Simulation summary

crystal & space group & case & theory & remark & result \\
\hline
Ru & P63/mmc & Cl-F pair (Cl off-centre on a vacant Ru site and F off-centre on a vacant Ru site), 96-site supercell, 2.42 Å apart, on lattice sites 2.65 Å apart, sharing no host neighbours, Cl beside 4 Ru, F beside 2 Ru & DFT-r2SCAN & this method missed its lab check on indium's pairs in Cu and Ag; may include binding to the vacancies beside the guests & Eb (positive if bound) 1.457 eV \\
Rh & Fm-3m & Al_Rh-N_i pair, 108-site supercell, pair separation 3.38 Å, 3 common host neighbors, N coordinated by 6 Rh & DFT-r2SCAN & not checked against measurements & Eb (positive if bound) 0.117 eV \\
Ir & Fm-3m & Ti_Ir-H_i pair, 108-site supercell, pair separation 2.04 Å, 4 common host neighbors, H coordinated by 5 Ir & DFT-r2SCAN & not checked against measurements & Eb (positive if bound) 0.164 eV \\
Al & Fm-3m & Ru_Al-H_i pair, supercell size: 108 sites & PBEsol on rescaled r2SCAN geometries & not checked against measurements & maximum binding energy among the configurations examined (attraction positive) 0.069 eV \\
Co & Fm-3m & Ti_Co-O_i pair, supercell size: 108 sites & PBEsol on rescaled r2SCAN geometries & not checked against measurements & maximum binding energy among the configurations examined (attraction positive) 0.738 eV \\
Mo & Im-3m & Mn-N pair (Mn on Mo's site and interstitial N), 108-site supercell & RPBE on rescaled r2SCAN geometries & not checked against measurements; the functionals find different magnetic states; the interaction reaches far, so further shells and periodic images may matter & maximum binding energy among the configurations examined (attraction positive) 0.775 eV \\
Cu & Fm-3m & Ag_Cu-B_i pair, 108-site supercell, pair separation 2.14 Å, 4 common host neighbors, B coordinated by 5 Cu & DFT-r2SCAN & not checked against measurements; the lone B has another site of nearly the same energy & Eb (positive if bound) -0.326 eV \\
NiSi & Pnma & complex of two aluminum atoms replacing two silicon atoms, structure type: MnP, supercell: 96 sites, pair distance: 2.98 Å, site-to-site distance: 3.16 Å, shared host neighbors: 2 & RPBE on rescaled r2SCAN geometries & not checked against measurements & Eb (positive if bound) 0.014 eV \\